crystal & case & theory & remark & segregation energy at the most stable site, relative to the most stable site in bulk Cu (negative = bound) [eV] \\
\hline
Ag at the Σ9 (111)/(-1-15)[1-10] asymmetric tilt grain boundary in fcc Cu & 1.0 solute atoms per nm² & r²SCAN & this method missed its lab check; a lower structure may exist & -0.44 \\